DFT results

Ag2Au8VNb (P4/mmm) | DFT-PBEsol | volume: 16.5 Å³/atom
Co2ZrMg (Fm-3m) | OFR2 (remark: doubtful: it includes the strain energy of another functional's geometry) | energy of formation: -0.17 eV/atom
HgSnPb2S4 (P2/m) | DFT-PBEsol | energy of formation: -0.39 eV/atom
MgNb2S4 (Imm2), at 4 GPa | SG4 | bulk modulus: 113 GPa